monoclinic Ba2BiO6Ta, +1% equibiaxial strain in (100)
functional: DFT (r2SCAN)
strain energy per atom: 2.764 meV per atom
mean in-plane stress (negative in compression): 2.762 GPa

LaNaOSe (P4/nmm), in the unit cell of LaAgOSe
functional: r²SCAN+D3(BJ)
low-frequency dielectric constant: 13.7